Calculated properties

[PBE+D3(BJ)] hexagonal tantalum(IV) telluride (#194), As_Te defect, 1 in 16: mean distance from the doped site to its 3 nearest neighbours = 2.579 Å
[DFT (r2SCAN)] trigonal Si2CGe (#156), P_Si defect (3-fold site), 1 in 18 (remark: doubtful: a label or description may not fit the structure that was computed): mean distance from the doped site to its 3 nearest neighbours = 2.361 Å